According to MS2, ordered Hf0.5Zr0.5TaSi2 (Pmm2, No. 25) has a DOS within ~0.2 eV of EF of 0.390 states/eV per atom.
At the DFT-PBEsol level, AuNiSn2 (P-3m1, No. 164) (on the lattice of PdNiSn2) shows a DOS within ~0.2 eV of EF of 0.400 states/eV per atom and an average band velocity magnitude at EF of 7.955 10⁵ m/s.
According to DFT-PBEsol, Al4PN2Sb (P3m1) has a DOS within ~0.2 eV of EF of 0.202 states/eV per atom.
According to DFT-PBE, Ti3Co3GeSi2 (P-62m, No. 189) (-0.8% biaxial strain in the (0001) plane) has a DOS within ~0.2 eV of EF of 0.733 states/eV per atom, an energy difference ΔE with respect to the unstrained lattice of 1.772 meV atom⁻¹ and a mean in-plane stress (negative in compression) of -2.303 GPa.
At the AM05 level, Mn3PtNi2Sb3 (P3m1, No. 156) (-2% biaxial strain in the (0001) plane) shows a DOS within ~0.2 eV of EF of 0.237 states/eV per atom, an electron spin polarization in an energy window around EF of 88.23 % and a largest on-site spin moment of 3.600 μ_B.
According to DFT (LDA), hcp Ti (+0.5% uniaxial strain along [1-100]) has a DOS within ~0.2 eV of EF of 1.051 states/eV per atom, an energy difference ΔE with respect to the unstrained lattice of 0.121 meV atom⁻¹ and an axial stress under uniaxial loading (tensile positive) of 0.442 GPa.
According to LDA (VWN), AgInSe2 (I4/mcm, No. 140) has a DOS within ~0.2 eV of EF of 0.036 states/eV per atom.
At the DFT-r2SCAN level, CuGaS2 (P4/mmm, No. 123) shows a DOS within ~0.2 eV of EF of 0.367 states/eV per atom and an average band velocity magnitude at EF of 6.888 10⁵ m/s.